Computed values

crystal, space group, functional, remark, result
BaCdS2, R-3m, rMS-RPBEl, -, hole effective mass mh* harmonically averaged over directions 1.049 m₀
calcium beryllium selenide CaBeSe2, "Cm, monoclinic", r2SCAN, doubtful, hole effective mass mh* harmonically averaged over directions 1.229 m₀
Ge3Se4O2, "P1, triclinic", r2SCAN, -, hole effective mass mh* harmonically averaged over directions 1.172 m₀; maximum phonon frequency at Γ (simulation cell) 793.8 cm-1; enthalpy of mixing ΔH_mix from the P3121 end members GeO2 and GeSe2 82.17 meV/atom
SrY2O4, Fd-3m, r²SCAN+rVV10, -, hole effective mass mh* harmonically averaged over directions 1.514 m₀